Simulation summary

Compound & System & Theory & Remark & Initial-state ΔBE(O 1s) vs. the O mean in the defect-free film [eV] & Defect-induced initial-state shift in the O 1s binding energy of the same atom [eV] \\
\hline
non-crystalline InGaZnO4 & O atom (bonded to 3 In; 2.50 Å from the defect) at an O vacancy (charge 0; the missing O was bonded to 3 In and 1 Ga; nearest metals In at 1.7 Å, In at 2.2 Å, Ga at 2.2 Å, In at 2.3 Å and Ga at 3.5 Å) & r2SCAN & not checked against measurements; a learned potential made the glass; it may ionize in a larger cell; with the core hole its sign may differ & -0.07 & 0.35 \\